DFT results

## TcZr<sub>2</sub> [Cmcm]
DFT-r2SCAN results
zirconium 4d density of states at the Fermi energy per eV per zirconium atom: 0.64
technetium 4d density of states at the Fermi energy per eV per technetium atom: 0.39

## Al<sub>4</sub>Ag<sub>3</sub> [R3m]
DFT-r2SCAN results
silver 4d density of states at the Fermi energy per eV per silver atom: 0.039
aluminum 3p density of states at the Fermi energy per eV per aluminum atom: 0.19

## MgRhSb [Pnma]
DFT-r2SCAN results
rhodium 4d density of states at the Fermi energy per eV per rhodium atom: 0.80
antimony 5s density of states at the Fermi energy per eV per antimony atom: 0.055
antimony 5p density of states at the Fermi energy per eV per antimony atom: 0.54

## Cu<sub>2</sub>Ca<sub>2</sub>SrSi<sub>2</sub> [R-3m]
DFT-r2SCAN results
strontium 4d density of states at the Fermi energy per eV per strontium atom: 0.24
calcium 3d density of states at the Fermi energy per eV per calcium atom: 0.38
copper 3d density of states at the Fermi energy per eV per copper atom: 0.11
silicon 3p density of states at the Fermi energy per eV per silicon atom: 0.36

## Mn1 Rh3 Y2 [R-3m]
DFT-r2SCAN results
yttrium 4d density of states at the Fermi energy per eV per yttrium atom: 0.46
manganese 3d density of states at the Fermi energy per eV per manganese atom: 0.47
rhodium 4d density of states at the Fermi energy per eV per rhodium atom: 0.40

## ZnIrTiSc [F-43m]
DFT-r2SCAN results
scandium 3d density of states at the Fermi energy per eV per scandium atom: 0.36
titanium 3d density of states at the Fermi energy per eV per titanium atom: 1.12
iridium 5d density of states at the Fermi energy per eV per iridium atom: 0.14
zinc 3d density of states at the Fermi energy per eV per zinc atom: 0.013

## Zn<sub>7</sub>PdSr<sub>2</sub> [P-4m2]
DFT-r2SCAN results
strontium 4d density of states at the Fermi energy per eV per strontium atom: 0.83
palladium 4d density of states at the Fermi energy per eV per palladium atom: 0.17
zinc 3d density of states at the Fermi energy per eV per zinc atom: 0.007

## InTiFe<sub>2</sub> [P4/mmm]
DFT-r2SCAN results
iron 3d density of states at the Fermi energy per eV per iron atom: 0.99
titanium 3d density of states at the Fermi energy per eV per titanium atom: 0.67
indium 5s density of states at the Fermi energy per eV per indium atom: 0.063
indium 5p density of states at the Fermi energy per eV per indium atom: 0.24

## Mg2FeCo3 [R-3m]
DFT-r2SCAN results
iron 3d density of states at the Fermi energy per eV per iron atom: 0.69
cobalt 3d density of states at the Fermi energy per eV per cobalt atom: 0.56

## BaPtAs2 [Cm]
r2SCAN+rVV10 results
barium 5d density of states at the Fermi energy per eV per barium atom: 0.10
platinum 5d density of states at the Fermi energy per eV per platinum atom: 0.036
arsenic 4s density of states at the Fermi energy per eV per arsenic atom: 0.016
arsenic 4p density of states at the Fermi energy per eV per arsenic atom: 0.093

## Ga<sub>4</sub>In<sub>3</sub>Zn<sub>2</sub> [C2/m]
DFT-r2SCAN results
zinc 3d density of states at the Fermi energy per eV per zinc atom: 0.011
indium 5s density of states at the Fermi energy per eV per indium atom: 0.15
indium 5p density of states at the Fermi energy per eV per indium atom: 0.27
gallium 4s density of states at the Fermi energy per eV per gallium atom: 0.079
gallium 4p density of states at the Fermi energy per eV per gallium atom: 0.34

## Rh<sub>2</sub>YSr [P4/mmm]
DFT-r2SCAN results
strontium 4d density of states at the Fermi energy per eV per strontium atom: 0.31
yttrium 4d density of states at the Fermi energy per eV per yttrium atom: 0.31
rhodium 4d density of states at the Fermi energy per eV per rhodium atom: 0.31